DFT results

crystal; case; method; remark; d_min(Zn–Mo), adsorbate Zn to surface Mo [Å]; d_min(C–Mo), adsorbate C to surface Mo [Å]; d_min(H–Mo), adsorbate H to surface Mo [Å]; longest intra-adsorbate Zn-C bond length [Å]; max. C-C bond length (adsorbate) [Å]; C-H bond length of the adsorbed species [Å]
Zn(C2H5)2 adsorbed on Mo(110) precovered with 2.3 acac per nm²; 1.75 nm² cell, acac: acetylacetonate; rev-vdW-DF2; "it may split as it lands; the layer has a lower arrangement that the search missed"; 2.75; 2.31; 2.04; 2.21; 1.53; 1.16